Crystal; Space group; Method; Bulk modulus [GPa]; observed
WSi2; C2/m; DFT (r2SCAN); 213; WSi2 (I4/mmm): bulk modulus = 222 GPa